r2SCAN ΔSCF run on zinc-blende InP (F-43m), C on P's site, charge -1, atom: P with 4 In at 2.55 to 2.61 Å, 4.1 Å from the defect (remark: such values missed their lab check, which had only other elements; one k-point can split like atoms by about 0.3 eV) finished: EB(P 2p) − EB(P 2p, perfect crystal) = -0.30 eV, P 2p initial-state CLS vs. defect-free bulk = -0.28 eV, final-state relaxation contribution to the P 2p BE shift from the perfect-lattice value = -0.02 eV
r2SCAN ΔSCF run on β-Si₃N₄ (P6₃/m, hexagonal), silicon-site boron neighboring silicon-site phosphorus, charge 0, atom: P with 4 N at 1.63 to 1.69 Å, part of the defect (remark: such values missed their lab check, which had only other elements) finished: P 2p core-level shift with respect to P_Si in the +1 charge state = -0.78 eV, P 2p initial-state CLS vs. P_Si (q = +1) = -0.78 eV, final-state component of the P 2p CLS (vs. P_Si with q = +1) = 0.00 eV
PBEsol ΔSCF on r2SCAN geometries run on zinc-blende GaP (F-43m), O on P's site, charge -1, atom: P with 4 Ga at 2.35 to 2.76 Å, 3.3 Å from the defect (remark: such values missed their lab check, which had only other elements) finished: EB(P 2p) − EB(P 2p, perfect crystal) = -0.58 eV
r2SCAN ΔSCF run on quartz (SiO₂) (P3₂21, trigonal), oxygen-site fluorine neighboring silicon-site phosphorus, charge 0, atom: P with 3 O at 1.60 to 1.64 Å, part of the defect (remark: such values missed their lab check, which had only other elements) finished: P 2p core-level shift with respect to P_Si in the +1 charge state = -4.24 eV, P 2p initial-state CLS vs. P_Si (q = +1) = -4.09 eV, final-state component of the P 2p CLS (vs. P_Si with q = +1) = -0.15 eV